Calculated properties

Task: estimate the MS2 result for a two-dimensional crystal of GaInSSe (-1% equibiaxial in-plane strain).
Answer: electron effective mass 0.22 m_e

In experiments on unstrained SZn (phase not stated), the electron mass is 0.28 m_e (at Γ).
Task: estimate the DFT-PBE result for SZn (space group P3m1, #156) (under biaxial strain of -1.2% in the (0001) plane).
Answer: electron effective mass 0.17 m_e

Q: What does DFT-PBEsol give for CdO6Zn5 (space group Pmm2, #25)?
A: The electron effective mass is 0.09 m_e.

Task: estimate the GLLB-SC result for periclase (MgO).
Answer: electron effective mass 0.41 m_e

Task: estimate the WC result for CdTe2Zn (space group R3m, #160) (under biaxial strain of -2.4% in the (0001) plane).
Answer: electron effective mass 0.05 m_e

Task: estimate the DFT-PBE result for Ba3O9SnTi2 (space group Cmmm, #65) (10 GPa).
Answer: electron effective mass 2.00 m_e

Experiment gives SeZn (F-43m) an electron mass of 0.16 m_e (zone-centre band edge, estimated for 0 K).
Q: What does GLLB-SC give for wurtzite SeZn (space group P63mc, #186)?
A: The electron effective mass is 0.12 m_e.

Task: estimate the DFT (r2SCAN) result for C6Si5Sn (space group Cm, #8) (under biaxial strain of -1.2% in the (001) plane).
Answer: electron effective mass 0.30 m_e